Hf substituting for one Si atom 4.5 Å below the Si-terminated (10-11) surface of MoSi2 in its hexagonal form was studied in r2SCAN+rVV10 on rescaled rev-vdW-DF2 geometries (remark: the same calculation in rev-vdW-DF2 missed its lab check on pure metals), where its E_f(Hf_Si) with respect to solid Hf and Si equals 1.43 eV.